First-principles data

Calculations on TiNbC [P3m1, no. 156] with AM05 yield a DOS near EF (about ±0.2 eV) of 0.965 states/eV per atom and a Fermi velocity averaged over the Fermi surface of 2.641 10⁵ m/s.

With r²SCAN, we obtain for TiTaN2 [P-6m2, no. 187] a DOS near EF (about ±0.2 eV) of 0.438 states/eV per atom, a Fermi velocity averaged over the Fermi surface of 3.824 10⁵ m/s, an isotropic shear modulus μ (Hill approximation) of 178.4 GPa, a Hill-averaged Young's modulus of 451.3 GPa, an elastic constant C11 of 619.2 GPa and an elastic constant C12 of 188.1 GPa.